* Cl-doped β-Ga₂O₃ (C2/m, 2.78% of O sites substituted, 1.6×10²¹ cm⁻³), r2SCAN cell dimensions of the dopant-free crystal, periodic neutral dopants, site 3-fold coordinated by Ga (1 of these tetrahedral), local point group m, spin-orbit effects excluded: LAK on r2SCAN geometries (remark: not checked against measurements) folding-corrected band slope dE/dk at the Fermi surface relative to the undoped band's 0.99, unfolded-band spectral weight at kF 96 %, projection of the band onto Cl atoms at the Fermi surface 1.4 %, contribution of the replaced host atom to the band at the Fermi surface before doping 1.4 %